Computed values

Formula & Case & Functional & Remark & ΔE$_{removal}$ at the most favorable site found, with any ligands drawn from the surface [eV] \\
\hline
initially bare Al(110), after adsorbing 26.7 H per nm² & removal of one surface atom as AlH3(g), 0.90 nm² cell & rev-vdW-DF2//r2SCAN+rVV10 & not checked against measurements; a rebuilt layer, which a real surface needn't reach; an upper bound & 1.91 \\
diamond(100) slab with H surface coverage of 15.8 atoms per square nanometre, built from the bare (2×1) surface with symmetric dimers & removal of one surface atom as CH2(g), 1.01 nm² surface cell & RPBE//r2SCAN+rVV10 & not checked against measurements; an upper bound; r2SCAN+rVV10's magnetism here may be an artefact & 9.41 \\
Cl-adsorbed Pt(110) (θ = 2.3 Cl/nm², initially adsorbate-free surface) & removal of one surface atom as Pt(g), 0.87 nm² surface cell & r2SCAN+rVV10 & not checked against measurements; an upper bound; its electronic state is in doubt; r2SCAN+rVV10's magnetism here may be an artefact & 6.16 \\
m-HfO$_2$(-111), initially bare, θ(HBr) = 1.5 nm⁻² & removal of one surface atom as H2O(g), 1.31 nm² surface cell & rev-vdW-DF2//r2SCAN+rVV10 & not checked against measurements; an upper bound & 2.54 \\
Si$_{0.5}$Ge$_{0.5}$(100)-(2×1) precovered with 1 ML H (one per dimer atom), after adsorptive uptake of 19.6 O/nm² & removal of one surface atom as SiO(g), 1.23 nm² surface cell & rev-vdW-DF2//r2SCAN+rVV10 & not checked against measurements; a rebuilt layer, which a real surface needn't reach; an upper bound; one random arrangement of the alloy & 4.09 \\
NiAl(110) + 8.7 F/nm² (adsorbed on the bare surface) & removal of one surface atom as AlF3(g), 0.92 nm² surface cell & r2SCAN+rVV10 & not checked against measurements; a rebuilt layer, which a real surface needn't reach; an upper bound & 4.21 \\
clean Pd(110) & removal of one surface atom as Pd(g), 0.86 nm² surface cell & r2SCAN+rVV10 & not checked against measurements; an upper bound; its electronic state is in doubt; r2SCAN+rVV10's magnetism here may be an artefact & 4.77 \\
β-Si3N4(0001) with 6.0 F and 6.0 NH per nm², after adsorbing 5.3 HF per nm² & removal of one surface atom as SiF4(g), 1.50 nm² cell & rev-vdW-DF2//r2SCAN+rVV10 & not checked against measurements; a rebuilt layer, which a real surface needn't reach; an upper bound & 3.18 \\
initially clean Ge(100)-p(2×2) with buckled dimers after adsorption of 4.7 Br atoms per nm² & removal of one surface atom as GeBr2(g), 1.28 nm² surface cell & rev-vdW-DF2//r2SCAN+rVV10 & not checked against measurements; an upper bound & 2.65 \\
rearranged form of fluorinated β-Ga2O3(010), with terminal F and bridging F, after replacing 4.4 O per nm² by 2 F each & removal of one surface atom as GaF3(g), 1.37 nm² surface cell & rev-vdW-DF2//r2SCAN+rVV10 & not checked against measurements; a rebuilt layer, which a real surface needn't reach; an upper bound & 3.49 \\
restructured pre-fluorinated wurtzite ZnO(10-10) carrying F, following adsorption of 1.5 HF nm⁻² & removal of one surface atom as ZnF2(g), 1.34 nm² surface cell & RPBE//r2SCAN+rVV10 & not checked against measurements; a rebuilt layer, which a real surface needn't reach; an upper bound & 1.27 \\
HF-covered Si(111):H (one H atop each top-layer Si atom, 2.6 adsorbed HF per nm²) & removal of one surface atom as SiF2(g), 1.15 nm² surface cell & r2SCAN+rVV10 & not checked against measurements; a rebuilt layer, which a real surface needn't reach; an upper bound & 2.23 \\
initially bare AlN(10-10), after replacing 3.2 N per nm² by 3 Cl each & removal of one surface atom as AlCl3(g), 0.93 nm² cell & rev-vdW-DF2//r2SCAN+rVV10 & not checked against measurements; an upper bound & 3.24 \\
initially bare bixbyite Y2O3(111), after adsorbing 6.2 HCl per nm² & removal of one surface atom as H2O(g), 1.94 nm² cell & HSE06//r2SCAN+rVV10 & not checked against measurements; a rebuilt layer, which a real surface needn't reach; an upper bound & 0.57 \\
H-adsorbed Cu(110) (θ = 11.2 H/nm², initially adsorbate-free surface) & removal of one surface atom as Cu(g), 0.72 nm² surface cell & RPBE//r2SCAN+rVV10 & not checked against measurements; an upper bound & 3.43 \\
originally adsorbate-free NiSi(010) (space group setting Pnma, shortest cell edge b) after an uptake of 28.3 H atoms/nm² & removal of one surface atom as Ni(g), 1.13 nm² surface cell & r2SCAN+rVV10 & not checked against measurements; a rebuilt layer, which a real surface needn't reach; an upper bound; the starting surface has a lower form & 5.56 \\